Calculated properties

| formula | space group | theory | result |
|---|---|---|---|
| Cu$_2$HgSiTe$_3$Se | Cm | r2SCAN+rVV10 | DOS effective mass m$_d$* of the conduction band 0.16 mₑ; effective density of states at the conduction band edge at 300 K 1.5e+18 per cm³; energy separation between the two lowest conduction bands 1.54 eV; effective mass of holes 0.33 mₑ; m$_{dh}$* 0.56 mₑ; N$_v$ at 300 K 1e+19 per cm³ |
| BaCoV$_2$O$_8$ | P$\bar{3}$ | r2SCAN+U | DOS effective mass m$_d$* of the conduction band 13 mₑ; effective density of states at the conduction band edge at 300 K 1.1e+21 per cm³; separation between the lowest conduction band and the next one of the same spin 0.85 eV; separation between the spin-up and spin-down conduction band minima 0.34 eV; effective mass of holes 5.7 mₑ; m$_{dh}$* 7.6 mₑ |
| bismuth niobate (BiNbO$_4$) | C2/c | r2SCAN | DOS effective mass m$_d$* of the conduction band 2.4 mₑ; effective density of states at the conduction band edge at 300 K 9.4e+19 per cm³; energy separation between the two lowest conduction bands 0.67 eV; effective mass of holes 1.3 mₑ; m$_{dh}$* 3.4 mₑ; N$_v$ at 300 K 1.6e+20 per cm³ |
| FeHCl$_4$ | P2$_1$/m | r2SCAN+U+rVV10 | DOS effective mass m$_d$* of the conduction band 20 mₑ; effective density of states at the conduction band edge at 300 K 2.3e+21 per cm³; separation between the lowest conduction band and the next one of the same spin 0.00 eV; effective mass of holes 8.8 mₑ; m$_{dh}$* 9.9 mₑ; N$_v$ at 300 K 7.8e+20 per cm³ |
| rhodium trifluoride (RhF$_3$) | R$\bar{3}$c | r2SCAN | DOS effective mass m$_d$* of the conduction band 9.1 mₑ; effective density of states at the conduction band edge at 300 K 6.9e+20 per cm³; energy separation between the two lowest conduction bands 0.16 eV; effective mass of holes 3.5 mₑ; m$_{dh}$* 3.2 mₑ; N$_v$ at 300 K 1.4e+20 per cm³ |
| C14H8S4 | P-1 | r2SCAN+rVV10 | DOS effective mass m$_d$* of the conduction band 7.2 mₑ; effective density of states at the conduction band edge at 300 K 4.8e+20 per cm³; energy separation between the two lowest conduction bands 0.00 eV; effective mass of holes 6.8 mₑ; m$_{dh}$* 7.4 mₑ; N$_v$ at 300 K 5.1e+20 per cm³ |
| CsNaLiP | R3m | r2SCAN+rVV10 | DOS effective mass m$_d$* of the conduction band 0.20 mₑ; effective density of states at the conduction band edge at 300 K 2.3e+18 per cm³; energy separation between the two lowest conduction bands 3.39 eV; effective mass of holes 1.3 mₑ; m$_{dh}$* 3.3 mₑ; N$_v$ at 300 K 1.5e+20 per cm³ |
| tavorite-type lithium titanyl phosphate | - | r2SCAN | DOS effective mass m$_d$* of the conduction band 8.0 mₑ; effective density of states at the conduction band edge at 300 K 5.6e+20 per cm³; energy separation between the two lowest conduction bands 0.00 eV; effective mass of holes 5.9 mₑ; m$_{dh}$* 9.3 mₑ; N$_v$ at 300 K 7.1e+20 per cm³ |
| PbBi$_2$Ta$_2$O$_9$ | Cmcm | r2SCAN | DOS effective mass m$_d$* of the conduction band 1.0 mₑ; effective density of states at the conduction band edge at 300 K 2.7e+19 per cm³; energy separation between the two lowest conduction bands 0.01 eV; effective mass of holes 1.3 mₑ; m$_{dh}$* 3.3 mₑ; N$_v$ at 300 K 1.5e+20 per cm³ |
| Na9Co2O7 | Pca21 | r2SCAN+U | DOS effective mass m$_d$* of the conduction band 15 mₑ; effective density of states at the conduction band edge at 300 K 1.4e+21 per cm³; separation between the lowest conduction band and the next one of the same spin 0.00 eV; effective mass of holes 49 mₑ; m$_{dh}$* 17 mₑ; N$_v$ at 300 K 1.7e+21 per cm³ |
| SrLaAgSeS$_2$ | Cmcm | r2SCAN+rVV10 | DOS effective mass m$_d$* of the conduction band 1.3 mₑ; effective density of states at the conduction band edge at 300 K 3.8e+19 per cm³; energy separation between the two lowest conduction bands 0.11 eV; effective mass of holes 1.3 mₑ; m$_{dh}$* 2.2 mₑ; N$_v$ at 300 K 8.4e+19 per cm³ |
| Na$_2$FeF$_6$ | I4/mmm | r2SCAN+U | DOS effective mass m$_d$* of the conduction band 0.84 mₑ; effective density of states at the conduction band edge at 300 K 1.9e+19 per cm³; separation between the spin-up and spin-down conduction band minima 1.94 eV; effective mass of holes 5.0 mₑ; m$_{dh}$* 6.6 mₑ; N$_v$ at 300 K 4.2e+20 per cm³ |
| thallium selenoiodide (Tl$_6$SeI$_4$) | P4/mnc | r2SCAN+rVV10 | DOS effective mass m$_d$* of the conduction band 0.30 mₑ; effective density of states at the conduction band edge at 300 K 4.2e+18 per cm³; energy separation between the two lowest conduction bands 0.16 eV; effective mass of holes 0.35 mₑ; m$_{dh}$* 0.45 mₑ; N$_v$ at 300 K 7.6e+18 per cm³ |
| Cs2Yb2BiAs | P4mm | r2SCAN+rVV10 | DOS effective mass m$_d$* of the conduction band 0.43 mₑ; effective density of states at the conduction band edge at 300 K 7e+18 per cm³; energy separation between the two lowest conduction bands 0.10 eV; energy separation ΔE to the next valence band 0.00 eV |
| C12H9AuCl3N3 | P-1 | r2SCAN+rVV10 | DOS effective mass m$_d$* of the conduction band 4.3 mₑ; effective density of states at the conduction band edge at 300 K 2.3e+20 per cm³; energy separation between the two lowest conduction bands 0.03 eV; effective mass of holes 10 mₑ; m$_{dh}$* 8.1 mₑ; N$_v$ at 300 K 5.8e+20 per cm³ |
| LaZn$_3$P$_3$ | P6$_3$/mmc | r2SCAN | DOS effective mass m$_d$* of the conduction band 1.2 mₑ; effective density of states at the conduction band edge at 300 K 3.2e+19 per cm³; energy separation between the two lowest conduction bands 0.07 eV; effective mass of holes 0.53 mₑ; m$_{dh}$* 0.88 mₑ; N$_v$ at 300 K 2.1e+19 per cm³ |